The (10-10) surface of D019 Fe3Ga (P63/mmc) (8.8 Å film) was studied in HSE06, where its net moment equals 2.1 μB/atom. trigonal indium gallium aluminum nitride (InGa$_{2}$Al$_{5}$N$_{8}$) (P3m1) was studied in HSE06, where its calculated widest gap near the Fermi level equals 2.727 eV and its calculated gap between filled and empty levels equals 2.727 eV. Os-site Ru in alpha-OsP$_{4}$ (1 in every 6 substituted) was studied in r2SCAN, where its lattice constant a equals 4.707 Å, its lattice constant b equals 4.694 Å, its lattice constant c equals 7.123 Å, its mean distance from the doped site to its 6 nearest neighbours equals 2.395 Å and its change in volume per atom equals -0.021 %. hexagonal intermetallic Ag$_{3}$Cu (P6$_{3}$/mmc) was studied in WC, where its density of states within about 0.2 eV of the Fermi level equals 0.305 states/eV per atom. monoclinic gold cobalt sulfide (AuCoS$_{2}$) (P2/c) was studied in PBEsol, where its shear modulus (Hill average) equals 46.40 GPa, its Young's modulus (Hill average) equals 124.1 GPa, its Poisson's ratio (Hill average) equals 0.338, its longitudinal speed of sound in a polycrystal equals 4.777 km/s, its transverse speed of sound in a polycrystal equals 2.364 km/s and its elastic Debye temperature equals 313.5 K. tetragonal intermetallic TiV$_{3}$Ru$_{8}$Ni$_{4}$ (I4/mmm) was studied in optB86b-vdW (remark: doubtful: it includes the strain energy of another functional's geometry), where its energy of mixing from VRu2Ni and TiRu2Ni in the P4/mmm structure equals -1.980 meV/atom. Within PBEsol, Rh-site Au (site 1 of 3) in orthorhombic strontium rhodium copper antimonide (Sr$_{2}$Rh$_{4}$CuSb$_{3}$) (C222) (1 in every 12 substituted) is found to have a substitution energy of 0.9 eV. Within r²SCAN+rVV10+SOC, orthorhombic sodium lead iodide (Na$_{2}$PbI$_{4}$) (Cmmm) is found to have a calculated widest gap near the Fermi level of 2.559 eV and a calculated gap between filled and empty levels of 2.559 eV. As-site Si in tetragonal Ca$_{2}$ZnNAs (P4/mmm) (1 in every 6 substituted) was studied in r2SCAN, where its substitution energy equals 2.3 eV. The (100) surface of BaFeSi3 (I4mm) (10.6 Å film) was studied in r2SCAN, where its density of states within about 0.2 eV of the Fermi level equals 0.564 states/eV per atom, its spin polarisation near the Fermi level equals -32.13 % and its largest spin moment on one atom equals 2.594 μB. Within r2SCAN, a neutral Fe vacancy defect (12-fold site) in hexagonal zirconium iron phosphide (ZrFe$_{6}$P$_{4}$) (P-6m2) (cell size N$_{atoms}$ = 33) is found to have a mean outward shift of the defect site's first shell of neighbours of -0.022 Å and a largest shift of a host atom of 0.064 Å. Within PET-MAD-S 1.6 (machine-learned potential), tetragonal Cs$_{2}$N$_{3}$Br (P4/mbm) is found to have an energy of formation of -0.9 eV/atom. Within PBEsol, orthorhombic Mg$_{4}$As$_{2}$N (Fmmm) is found to have a density of states within about 0.4 eV of the Fermi level of 0.474 states/eV per atom. Within HSE06+D3(BJ), trigonal TaMoS$_{2}$Se$_{2}$ (P3m1) is found to have a density of states within about 0.4 eV of the Fermi level of 0.290 states/eV per atom. Si-site Ga in Mn5Si3-type Y$_{5}$Si$_{3}$ (1 in every 12 substituted) was studied in r2SCAN, where its lattice constant a equals 8.461 Å, its lattice constant c equals 6.427 Å, its mean distance from the doped site to its 11 nearest neighbours equals 3.222 Å and its change in volume per atom equals 0.560 %. The (110) face of tetragonal intermetallic TiAu$_{2}$Al (P4/mmm) (4.3 Å thick) was studied in r2SCAN, where its mean distance to the nearest neighbour equals 2.675 Å, its distance between the film's outermost nuclei equals 2.573 Å and its shortest distance between two atoms equals 2.651 Å. Within PBEsol, triclinic strontium hafnium titanium oxide (Sr$_{4}$Hf$_{3}$TiO$_{12}$) (P-1) is found to have a calculated widest gap near the Fermi level of 2.801 eV and a calculated gap between filled and empty levels of 2.801 eV. Within OFR2, Cs8Rb2KNaAs4 (Imm2) (remark: doubtful: it includes the strain energy of another functional's geometry) is found to have an energy of mixing from Cs4RbKAs2 and Cs4RbNaAs2 in the P-6m2 structure of -0.803 meV/atom. Within PET-OMat-S (machine-learned potential), monoclinic SiGe (Cm) is found to have a volume of 22 Å³/atom. Ir-site Sn in A15 V$_{3}$Ir (1 in every 8 substituted) was studied in HLE17, where its density of states within about 0.4 eV of the Fermi level equals 1.064 states/eV per atom. Within HISS, the (100) surface of UAsS (P4/nmm) (3.8 Å film) is found to have a largest spin moment on one atom of 1.890 μB. Within r²SCAN+rVV10, O-site Cl (2-fold site) in trigonal rubidium sodium tungsten oxide (Rb$_{3}$NaW$_{2}$O$_{8}$) (P-3m1) (1 in every 24 substituted) is found to have a net spin moment of the cell of 1 μB. Within HSE06, the (100) surface of CaAg2Ge2 (I4/mmm) (8.6 Å film) (remark: doubtful) is found to have a density of states within about 0.2 eV of the Fermi level of 0.247 states/eV per atom. Mn-site Cd in AlB2-type MnB$_{2}$ (P6/mmm) (1 in every 8 substituted) was studied in r2SCAN (remark: doubtful), where its substitution energy equals 4.9 eV. Within PBEsol, a (11-20)-oriented film of intermetallic W$_{2}$Al (≈13-Å-thick layer, film plane {110} in the underlying cubic frame, outermost Al exchanged for Ge) is found to have a work function of 4.8 eV. Within HSE06, a neutral Ta antisite on the Ti site in orthorhombic titanium tantalum silicide (Ti$_{2}$TaSi$_{6}$) (C222) (cell size N$_{atoms}$ = 36) is found to have a density of states within about 0.4 eV of the Fermi level of 0.220 states/eV per atom. Within HSE06, Pd-site Pt in monoclinic calcium palladium silicide (CaPdSi) (P2$_{1}$/c) (1 in every 8 substituted) is found to have a substitution energy of -0.6 eV. Within MACE-MPA-0 (machine-learned potential), the (100) face of tetragonal intermetallic Ti$_{2}$Ni$_{2}$CuAl$_{5}$ (P4/mbm) (8.7 Å thick) is found to have a surface energy of 1.8 J/m2. W substituting for Nb in Ta2NbN3 (P-6) (1 in 6) was studied in PET-OMat-S (machine-learned potential), where its substitution energy equals 1.9 eV. Within HSE06, the neutral Li interstitial in trigonal potassium barium vanadium fluoride (KBaVF$_{6}$) (P3m1) (cell size N$_{atoms}$ = 27) is found to have a calculated widest gap near the Fermi level of 3.287 eV, a calculated gap between filled and empty levels of 0.104 eV, a net spin moment of the cell of 7 μB and a largest spin moment on one atom of 2.038 μB. Pt-site Au in tetragonal intermetallic PtPdCuSn (I-4m2) (1 in every 8 substituted) was studied in r2SCAN, where its substitution energy equals 1.0 eV. Within r2SCAN, hexagonal intermetallic TiAuAl (P6$_{3}$/mmc) is found to have an energy of formation of -0.5 eV/atom.